Simulation summary

| formula | system | method | remark | result |
|---|---|---|---|---|
| a-InGaZnO (In:Ga:Zn = 3:2:1) | O atom (bonded to 2 In and 1 Ga at 1.82 to 2.27 Å), defect-free, quenched sample 6 | r2SCAN with semicore states | such values missed their lab check; a learned potential made the glass | C_Q (e²qQ/h) of ¹⁷O 5.24 MHz |
| amorphous In-Ga-O with In:Ga = 2:1 | O atom (bonded to 3 In; 3.50 Å from the defect) at interstitial H (charge +1; as a hydroxyl; nearest metals In at 2.3 Å, Ga at 2.4 Å, Ga at 2.7 Å, In at 3.0 Å and In at 3.2 Å) | r²SCAN | such values missed their lab check; a learned potential made the glass | C_Q (e²qQ/h) of ¹⁷O 5.53 MHz; EFG asymmetry parameter η 0.38 |